Calculated properties

HSE06 hybrid DFT gives Fe substituting for Bi in monazite-type bismuth(III) phosphate in P2_1/c, no. 14 (remark: further charges may be stable) a (0/−1) CTL above the VBM of 2.16 eV and a (0/−1) CTL below the CBM of 3.17 eV. r2SCAN with HSE06 band edges predicts that O vacancy in Pr2(HPO3)3·H2O in P21/c (site 4e at 0.34 0.12 0.8) (remark: further charges may be stable; 4f levels left out) has a (+2/0) CTL above the VBM of 2.82 eV and a (+2/0) CTL below the CBM of 4.61 eV.